DFT results

derived from AMSET without the carriers' screening of phonons (r2SCAN's bands fitted to HSE06's, with spin-orbit coupling), and from the phonons' Boltzmann equation (r2SCAN+U) run on Ba2CuScO4 (P4/mmm) finished: peak p-type ZT at 300 K with the calculated lattice thermal conductivity = 0.0259
derived from AMSET without the carriers' screening of phonons (r2SCAN's bands fitted to HSE06's, with spin-orbit coupling), and from the phonons' Boltzmann equation (r2SCAN+rVV10) run on AlTe (P63/mmc) finished: peak p-type ZT at 300 K with the calculated lattice thermal conductivity = 0.0095
derived from AMSET without the carriers' screening of phonons (r2SCAN's bands fitted to HSE06's, with spin-orbit coupling), and from the phonons' Boltzmann equation (r2SCAN) run on MgGeP2 (I-42d) finished: peak p-type ZT at 300 K with the calculated lattice thermal conductivity = 0.0127
derived from AMSET without the carriers' screening of phonons (r2SCAN's bands fitted to HSE06's, with spin-orbit coupling), and from the phonons' Boltzmann equation (r2SCAN+rVV10) run on HgCd2Te3 (Cc) finished: peak p-type ZT at 300 K with the calculated lattice thermal conductivity = 0.202
derived from AMSET without the carriers' screening of phonons (r2SCAN's bands fitted to HSE06's, with spin-orbit coupling), and from the phonons' Boltzmann equation (r2SCAN+rVV10) run on YCu2ScTe4 (P3m1), temperature: 300 finished: peak p-type ZT at 300 K with the calculated lattice thermal conductivity = 0.064
derived from AMSET without the carriers' screening of phonons (r2SCAN's bands fitted to HSE06's, with spin-orbit coupling), and from the phonons' Boltzmann equation (r2SCAN+rVV10) run on AgMg2InTe4 (I-42m) finished: peak p-type ZT at 300 K with the calculated lattice thermal conductivity = 0.088
derived from AMSET without the carriers' screening of phonons (r2SCAN's bands fitted to HSE06's, with spin-orbit coupling), and from the phonons' Boltzmann equation (r2SCAN+rVV10) run on MgZnS2 (P-4m2) finished: peak p-type ZT at 300 K with the calculated lattice thermal conductivity = 0.0118
derived from AMSET without the carriers' screening of phonons (r2SCAN's bands fitted to HSE06's, with spin-orbit coupling), and from the phonons' Boltzmann equation (r2SCAN) run on Ta2Ni3Se8 (Pbam) finished: peak p-type ZT at 300 K with the calculated lattice thermal conductivity = 0.081
derived from AMSET without the carriers' screening of phonons (r2SCAN's bands fitted to HSE06's, with spin-orbit coupling), and from the phonons' Boltzmann equation (r2SCAN+rVV10) run on HgZn2Se3 (Cc) finished: peak p-type ZT at 300 K with the calculated lattice thermal conductivity = 0.10